Calculated properties

formula; symmetry; functional; result
NbAgLi2O4; Pmn21, #31; r²SCAN; "modulus of rigidity (G) 21.1 GPa; Young modulus 57 GPa"
BaBe2N2; I4/mmm; r2SCAN+rVV10; "modulus of rigidity (G) 104 GPa; Young modulus 251 GPa"
Na4SiSe2S2; P21212, #18; PBE; "modulus of rigidity (G) 7.8 GPa; Young modulus 20 GPa"
NbH; Cccm; r²SCAN; "modulus of rigidity (G) 68 GPa; Young modulus 182 GPa"
ThCr2Si2-type Pd2SrSb2; -; r²SCAN; "modulus of rigidity (G) 14 GPa; Young modulus 40 GPa"
LuScS3; Pnma; r²SCAN; "modulus of rigidity (G) 40 GPa; Young modulus 102 GPa"
L12 AlCu3; -; r²SCAN; modulus of rigidity (G) 45 GPa
Rh2NdSi2; I4/mmm, #139; r²SCAN; "modulus of rigidity (G) 92.1 GPa; Young modulus 230 GPa"